Simulation summary

Task: estimate the HSEsol result for Ba3Sr3Ir3Al2Ga (Cm) (+1.6% strain along the [010] axis, no transverse cell relaxation).
Answer: calculated electronic band gap 0.00 eV